First-principles data

Within r²SCAN, Li2SO4·H2O (P21) is found to have a H 1s orbital occupancy per atom of 0.4, a DOS-weighted average of E − E_VBM over occupied H 1s states of -6.57 eV, a S 3p orbital occupancy per atom of 1.2, a DOS-weighted average of E − E_VBM over occupied S 3p states of -5.82 eV, an O 2p orbital occupancy per atom of 5.0 and a DOS-weighted average of E − E_VBM over occupied O 2p states of -2.66 eV.
Sr3W2N6 (I4/mmm) was studied in r²SCAN, where its principal EFG component V_zz at the W site equals 47.1 ×10²¹ V/m² and its (V_xx − V_yy)/V_zz at the W site equals 0.00.
LiTlPaCl6 (P-31c) was studied in r2SCAN+rVV10, where its μ_0M_s equals 0.043 T.
Within r²SCAN, Ni3Cu2Si2 (R-3m) is found to have a bare plasma frequency ω_pl of 5.62 eV, a Fermi-surface rms average of v_F of 6.51 ×10⁵ m/s, a ρλ of 10.5 ×10⁻¹⁶ Ω m², an ω_p,min of 4.20 eV, a largest intraband plasma frequency of 6.21 eV and a ρλ product along the best axis of 9.01 ×10⁻¹⁶ Ω m².
La2Pd3AgAl4 (P-4m2) was studied in r²SCAN, where its second-order elastic constant C11 equals 147 GPa, its second-order elastic constant C12 equals 58.7 GPa, its second-order elastic constant C13 equals 88.7 GPa, its second-order elastic constant C33 equals 123 GPa, its second-order elastic constant C44 equals 30.3 GPa and its second-order elastic constant C66 equals 4.9 GPa.
Within r²SCAN, Na2Cd2TeO6 (C2/m) is found to have a second-order elastic constant C44 of 12.0 GPa, a second-order elastic constant C55 of 26.2 GPa, a second-order elastic constant C66 of 52.6 GPa, a second-order elastic constant C15 of 0.6 GPa, a second-order elastic constant C25 of -5.9 GPa and a second-order elastic constant C35 of -12.9 GPa.
Within r2SCAN+U, Sr4LaMn5O13 (Pm) is found to have a separation of the two highest valence bands in the VBM spin channel of 0.52 eV.
Within r2SCAN+rVV10, C5H5N6NaO (P21/c) is found to have a second-order elastic constant C46 of 0.1 GPa.
Within r2SCAN+rVV10, PtAu2Bi4 (Cmmm) is found to have a Bi 6p orbital occupancy per atom of 3.1 and a centroid of the occupied Bi 6p PDOS (E_F = 0) of -3.43 eV.
Within r²SCAN, ScZrNi10 (Pmmm) is found to have a magnitude of the Zr quadrupole coupling constant of 40.6 MHz and a highest Zr NQR frequency of 12.2 MHz.
Sr2NiAsO6 (Fm-3m) was studied in r2SCAN+U, where its shortest As–O distance equals 1.82 Å, its shortest Ni–O distance equals 2.04 Å and its shortest Sr–O distance equals 2.74 Å.
Y2Pt8Sb (Amm2) was studied in r²SCAN, where its Fermi-level DOS projected onto Y 4d orbitals (per eV per Y atom) equals 0.26, its Fermi-level DOS projected onto Pt 5d orbitals (per eV per Pt atom) equals 0.35, its Fermi-level DOS projected onto Sb 5s orbitals (per eV per Sb atom) equals 0.062 and its Fermi-level DOS projected onto Sb 5p orbitals (per eV per Sb atom) equals 0.29.
Within r2SCAN+rVV10, C5H5O4Cl (P-1) is found to have an atomic volume of 11 A^3/atom.
TlPdH2Cl8 (P-1) was studied in r2SCAN+rVV10, where its electron band mass equals 9.70 m_e.
C13H22N2O2 (P-1) was studied in r2SCAN+rVV10 shifted to the HSE06 gap, where its n(589 nm) at 41° from the b axis equals 1.57, its refractive index at 589 nm at 21° to the c axis equals 1.66 and its refractive index at 589 nm for light polarized at 31° to a equals 1.68.
Within r²SCAN, BaSrZnWO6 (F-43m) is found to have an O 2p orbital occupancy per atom of 5.1 and a DOS-weighted average of E − E_VBM over occupied O 2p states of -2.17 eV.
Within r2SCAN+rVV10, LaBiSe3 (Cmcm) is found to have a ΔE_f of -1.4 eV atom⁻¹.
Sc5Hf3N8 (R-3m) was studied in r²SCAN, where its average Bader volume of Sc equals 8.8 Å^3, its average Bader volume of Hf equals 10.8 Å^3 and its average Bader volume of N equals 13.3 Å^3.
Within r²SCAN, ordered PbZr0.75Ti0.25O3 (Cm) is found to have a Pugh ratio (K/G) of 2.56, a v_l of 4.92 km s⁻¹, a speed of sound (transverse waves) of 2.49 km s⁻¹, a mean acoustic wave velocity of 2.79 km s⁻¹, a Debye temperature θ_D of 343 K and a minimum lattice thermal conductivity κ_min of 0.94 W/m-K.
Within r2SCAN+U, RbTl2V3F12 (R-3m) is found to have a principal EFG component V_zz at the V site of 6.95 ×10²¹ V/m², a (V_xx − V_yy)/V_zz at the V site of 0.86, a magnitude of the V quadrupole coupling constant of 8.74 MHz and a highest V NQR frequency of 1.72 MHz.
PbY2CdO6 (R3) was studied in HSE, where its calculated smallest valence-to-conduction band separation at the same k-point equals 2.82 eV, its calculated band gap in the presence of spin-orbit coupling equals 2.81 eV and its calculated minimum direct band gap with spin-orbit coupling equals 2.81 eV.
Within r²SCAN, KTlRuF6 (I-4m2) is found to have a calculated band gap of 0.7 eV.
Within r²SCAN, BaCa2Au3 (Cmmm) is found to have an average Bader volume of Ba of 25.3 Å^3, an average Bader volume of Ca of 14.4 Å^3 and an average Bader volume of Au of 34.2 Å^3.
K2GeSeS2 (C2/m) was studied in r2SCAN+rVV10, where its hole eff. mass (b direction) equals 1.2 m_e, its hole mass 10° off the ab-plane normal equals 1.6 m_e and its hole band mass in a direction inclined at 10° to [100] equals 4.4 m_e.